compound & case & theory & remark & core-electron binding energy shift ΔCEBE of O 1s from the O mean in the defect-free film [eV] \\
\hline
non-crystalline InGaZnO$_4$ formed by cooling at 3 kelvin per picosecond & O atom (neighbours In at 2.02 Å (which has 5 O), In at 2.05 Å (5 O), In at 2.17 Å (5 O); 2.24 Å from the defect) at an O vacancy (charge +2; the missing O was bonded to 3 In; nearest metals In at 2.3 Å, In at 2.6 Å, In at 2.7 Å, Ga at 2.8 Å and Ga at 3.1 Å) & LAK ΔSCF on r²SCAN geometries & not checked against measurements; a learned potential made the glass; without the cell's charged background, about 0.2 eV higher per unit of positive charge & -0.09 \\